HfNCl [R-3m]
functional: r²SCAN+rVV10
density: 7.47 g/cm³
energy above competing phases: -158 meV/atom
cohesive energy: 6.48 eV/atom

Mn₃H₁₃P₇O₁₇ [P1, #1]
functional: r²SCAN+U+rVV10
density: 2.12 g/cm³
energy above competing phases: 35 meV/atom

VLaSr₂O₃N₂ [P2₁/c, #14]
functional: r2SCAN
density: 5.42 g/cm³
energy above competing phases: 5 meV/atom
cohesive energy: 5.85 eV/atom

beryllium aluminate (BeAl₂O₄) [P3̄m1, #164]
functional: r2SCAN
density: 3.68 g/cm³
energy above competing phases: 61 meV/atom
cohesive energy: 6.36 eV/atom
lab value: BeAl2O4 (chrysoberyl, Pnma): density 3.73 g/cm³

Ca3Fe12Ti16GeO48 [Cm]
functional: r²SCAN+U
density: 4.74 g/cm³
energy above competing phases: 43 meV/atom

AlHo₂Ge₂ [Immm, #71]
functional: r2SCAN
density: 8.00 g/cm³
energy above competing phases: 8 meV/atom
states at Fermi level: 0.48 per eV per atom

BaPbS4 [C2]
functional: r2SCAN
density: 4.70 g/cm³
cohesive energy: 3.79 eV/atom

PdY₂Ge₆ [C2/m, #12]
functional: r2SCAN
density: 6.69 g/cm³
energy above competing phases: -23 meV/atom
cohesive energy: 4.57 eV/atom
states at Fermi level: 0.21 per eV per atom

NbMoPS2 [Pnma]
functional: r2SCAN
density: 5.26 g/cm³
energy above competing phases: 32 meV/atom
cohesive energy: 5.28 eV/atom
states at Fermi level: 0.33 per eV per atom

Sn₁₆In₁₆O₅₅Se [P4̄3m, #215]
functional: r2SCAN
density: 7.14 g/cm³
energy above competing phases: 110 meV/atom
cohesive energy: 4.56 eV/atom

V₃MgO₆ [P1, #1]
functional: r²SCAN+U+rVV10
density: 4.22 g/cm³
energy above competing phases: 83 meV/atom

Mo₆Li₃Te₈ [P1, #1], nonmagnetic calculation
functional: r²SCAN+rVV10
density: 6.80 g/cm³
cohesive energy: 4.08 eV/atom
states at Fermi level: 0.341 per eV per atom

Zn3CoSe4 [Pmc21]
functional: r2SCAN
density: 5.28 g/cm³
energy above competing phases: 10 meV/atom
cohesive energy: 3.11 eV/atom

Ga₃Mn [P4₂/mnm, #136]
functional: r2SCAN
density: 6.61 g/cm³
energy above competing phases: 66 meV/atom
cohesive energy: 3.03 eV/atom
states at Fermi level: 0.14 per eV per atom

Ni7AlP [Pmmm]
functional: LDA
density: 8.14 g/cm³
states at Fermi level: 0.63 per eV per atom

W₃HfScC₅ [Pmma, #51]
functional: r2SCAN
density: 12.63 g/cm³
energy above competing phases: 32 meV/atom
cohesive energy: 7.68 eV/atom
states at Fermi level: 0.26 per eV per atom

Gd25Mo3O48 [R-3]
functional: r2SCAN
density: 7.68 g/cm³
energy above competing phases: 26 meV/atom
cohesive energy: 6.76 eV/atom
states at Fermi level: 0.38 per eV per atom

Be₁₃C₅N₂ [I4̄m2, #119]
functional: r2SCAN
density: 2.52 g/cm³
energy above competing phases: 52 meV/atom
cohesive energy: 5.32 eV/atom

lithium carbide (Li₂C₂) [Cmce, #64]
functional: r2SCAN
density: 1.34 g/cm³
cohesive energy: 4.67 eV/atom
lab value: Li2C2 (orthorhombic, Immm): density 1.31 g/cm³ (X-ray)

CuMg30MnO32 [P4/mmm]
functional: r²SCAN+U
density: 3.77 g/cm³
energy above competing phases: 17 meV/atom

InMn₂N [R3̄m, #166]
functional: r2SCAN
density: 6.83 g/cm³
energy above competing phases: 26 meV/atom
cohesive energy: 3.77 eV/atom
states at Fermi level: 0.28 per eV per atom

TaHf₂RbN₄ [P6₃mc, #186]
functional: r2SCAN
density: 10.66 g/cm³
energy above competing phases: 118 meV/atom
cohesive energy: 6.47 eV/atom
states at Fermi level: 0.15 per eV per atom

NaBC [P63/mmc]
functional: r2SCAN
density: 2.68 g/cm³
energy above competing phases: 24 meV/atom
cohesive energy: 5.08 eV/atom

Li₃As₄O₁₂ [C2/m, #12]
functional: r²SCAN+rVV10
density: 4.63 g/cm³
energy above competing phases: 185 meV/atom
cohesive energy: 4.15 eV/atom